Calculated properties

According to r2SCAN+rVV10, Mg4HgSe2Te3 (space group Imm2) has a computed energy band gap of 1.63 eV. At the PBEsol level, BeMgGe2As4 (space group I-42m) shows a frequency of the lowest Γ-point optical mode (negative values denote imaginary frequencies) of 74.61 1/cm.